Simulation summary

## Cs<sub>4</sub>HgP<sub>2</sub> [#166]
DFT (PBEsol) results
formation enthalpy: -0.4 eV per atom

## C<sub>14</sub>F<sub>8</sub>S<sub>2</sub> [#14]
PBEsol+D3 results
remark: doubtful: it includes the strain energy of another functional's geometry
formation enthalpy: -0.5 eV per atom

## Ag2CeIn [No. 131]
PET-OMat-S (machine-learned potential) results
formation enthalpy: -0.1 eV per atom

## MgGeSbAs [#40], C2 configuration, 58% heteroatomic pairs
MACE-MPA-0 (machine-learned potential) results
formation enthalpy: -0.1 eV per atom